We ran r2SCAN+rVV10 on MgCr2Te4 (Fd-3m) and found that its B/G is 2.49, its longitudinal wave velocity is 3.92 km s⁻¹, its transverse elastic wave velocity vt is 2.00 km s⁻¹, its Debye sound velocity vD is 2.24 km s⁻¹, its Debye temperature (ΘD) is 221 K and its minimum lattice thermal conductivity is 0.48 W/(m·K). We ran r²SCAN on Na2PtO3 (Fddd) and found that its B/G is 1.76, its longitudinal wave velocity is 5.30 km s⁻¹, its transverse elastic wave velocity vt is 3.01 km s⁻¹, its Debye sound velocity vD is 3.35 km s⁻¹, its Debye temperature (ΘD) is 447 K and its minimum lattice thermal conductivity is 1.3 W/(m·K). When Ti5SiB2 (I4/mcm) is calculated with r²SCAN (remark: metallic, and in good metals electrons carry most of the heat), the B/G is 1.56, the longitudinal wave velocity is 8.21 km s⁻¹, the transverse elastic wave velocity vt is 4.83 km s⁻¹, the Debye sound velocity vD is 5.35 km s⁻¹, the Debye temperature (ΘD) is 671 K and the minimum lattice thermal conductivity is 1.8 W/(m·K). We ran r2SCAN+rVV10 on NaVO2(IO3)2·H2O (P21) and found that its B/G is 1.71, its longitudinal wave velocity is 3.79 km s⁻¹, its transverse elastic wave velocity vt is 2.18 km s⁻¹, its Debye sound velocity vD is 2.42 km s⁻¹, its Debye temperature (ΘD) is 308 K and its minimum lattice thermal conductivity is 0.83 W/(m·K). When NiAg2Zn5 (I4/mmm) is calculated with r²SCAN (remark: metallic, and in good metals electrons carry most of the heat), the B/G is 3.49, the longitudinal wave velocity is 4.28 km s⁻¹, the transverse elastic wave velocity vt is 1.95 km s⁻¹, the Debye sound velocity vD is 2.20 km s⁻¹, the Debye temperature (ΘD) is 271 K and the minimum lattice thermal conductivity is 0.78 W/(m·K). When SrLaNi2P2 (P-3m1) is calculated with r²SCAN (remark: metallic, and in good metals electrons carry most of the heat), the B/G is 1.97, the longitudinal wave velocity is 5.30 km s⁻¹, the transverse elastic wave velocity vt is 2.91 km s⁻¹, the Debye sound velocity vD is 3.25 km s⁻¹, the Debye temperature (ΘD) is 359 K and the minimum lattice thermal conductivity is 0.85 W/(m·K). We ran r²SCAN on HoVO4 (I41/a) and found that its B/G is 2.43, its longitudinal wave velocity is 6.16 km s⁻¹, its transverse elastic wave velocity vt is 3.17 km s⁻¹, its Debye sound velocity vD is 3.55 km s⁻¹, its Debye temperature (ΘD) is 467 K and its minimum lattice thermal conductivity is 1.4 W/(m·K). We ran r²SCAN on Zr3NiCu2 (Cmmm) (remark: metallic, and in good metals electrons carry most of the heat) and found that its B/G is 3.76, its longitudinal wave velocity is 4.81 km s⁻¹, its transverse elastic wave velocity vt is 2.13 km s⁻¹, its Debye sound velocity vD is 2.40 km s⁻¹, its Debye temperature (ΘD) is 278 K and its minimum lattice thermal conductivity is 0.76 W/(m·K). When Na2Cd3(P2O7)2 (P-1) is calculated with r²SCAN, the B/G is 2.35, the longitudinal wave velocity is 5.29 km s⁻¹, the transverse elastic wave velocity vt is 2.76 km s⁻¹, the Debye sound velocity vD is 3.08 km s⁻¹, the Debye temperature (ΘD) is 398 K and the minimum lattice thermal conductivity is 1.1 W/(m·K). When Sr7Pd4O15 (Pc) is calculated with r²SCAN, the B/G is 2.21, the longitudinal wave velocity is 5.47 km s⁻¹, the transverse elastic wave velocity vt is 2.90 km s⁻¹, the Debye sound velocity vD is 3.24 km s⁻¹, the Debye temperature (ΘD) is 400 K and the minimum lattice thermal conductivity is 1.1 W/(m·K). When La2Ni4GaAl (P-3m1) is calculated with r²SCAN (remark: metallic, and in good metals electrons carry most of the heat), the B/G is 2.61, the longitudinal wave velocity is 4.42 km s⁻¹, the transverse elastic wave velocity vt is 2.23 km s⁻¹, the Debye sound velocity vD is 2.50 km s⁻¹, the Debye temperature (ΘD) is 282 K and the minimum lattice thermal conductivity is 0.71 W/(m·K). When Sc5Rh4Pd (P4/mmm) is calculated with r²SCAN (remark: metallic, and in good metals electrons carry most of the heat), the B/G is 3.23, the longitudinal wave velocity is 5.26 km s⁻¹, the transverse elastic wave velocity vt is 2.46 km s⁻¹, the Debye sound velocity vD is 2.77 km s⁻¹, the Debye temperature (ΘD) is 322 K and the minimum lattice thermal conductivity is 0.86 W/(m·K). When CrGa2Sb2 (Ibam) is calculated with r²SCAN (remark: metallic, and in good metals electrons carry most of the heat), the B/G is 1.34, the longitudinal wave velocity is 4.69 km s⁻¹, the transverse elastic wave velocity vt is 2.87 km s⁻¹, the Debye sound velocity vD is 3.17 km s⁻¹, the Debye temperature (ΘD) is 343 K and the minimum lattice thermal conductivity is 0.77 W/(m·K). We ran r2SCAN+rVV10 on La3AlTiSe7 (P63) and found that its B/G is 1.96, its longitudinal wave velocity is 3.94 km s⁻¹, its transverse elastic wave velocity vt is 2.17 km s⁻¹, its Debye sound velocity vD is 2.42 km s⁻¹, its Debye temperature (ΘD) is 244 K and its minimum lattice thermal conductivity is 0.53 W/(m·K). When LaNi4Zn (P-6m2) is calculated with r²SCAN (remark: metallic, and in good metals electrons carry most of the heat), the B/G is 2.49, the longitudinal wave velocity is 4.99 km s⁻¹, the transverse elastic wave velocity vt is 2.55 km s⁻¹, the Debye sound velocity vD is 2.86 km s⁻¹, the Debye temperature (ΘD) is 349 K and the minimum lattice thermal conductivity is 0.94 W/(m·K). We ran r²SCAN on HfTi2AgN (P4/mmm) (remark: metallic, and in good metals electrons carry most of the heat) and found that its B/G is 2.13, its longitudinal wave velocity is 5.66 km s⁻¹, its transverse elastic wave velocity vt is 3.04 km s⁻¹, its Debye sound velocity vD is 3.40 km s⁻¹, its Debye temperature (ΘD) is 409 K and its minimum lattice thermal conductivity is 1.1 W/(m·K).